Computed values

When Co2RhPt2 (I4/mmm) is calculated with r2SCAN, the net moment is 1.19 μB/atom. We ran r2SCAN+rVV10 on β-nickel hydroxide and found that its net moment is 0.00 μB/atom. We ran r2SCAN+rVV10 on Br5 Cu3 Mg1 (Cm, No. 8) and found that its net moment is 0.00 μB/atom. When Hf2 O4 S1 Yb1 (Cmcm, No. 63) is calculated with r2SCAN, the net moment is 0.00 μB/atom. When ThTaN3 (Pm-3m) is calculated with PBE, the net moment is 0.00 μB/atom. We ran r2SCAN+rVV10 on BaSrNCl (R-3m) and found that its net moment is 0.00 μB/atom. When Mg2Ni3GaO8 (Imm2) is calculated with r2SCAN, the net moment is 0.07 μB/atom. We ran r2SCAN+rVV10 on Fe2 O5 V1 (P-1, No. 2) and found that its net moment is 0.50 μB/atom.